DFT results

Q: What does r2SCAN+D3(BJ)-ATM give for ZrMo2B4 (zirconium molybdenum boride) in Immm?
A: The cell volume per atom is 10.2 Å^3/atom.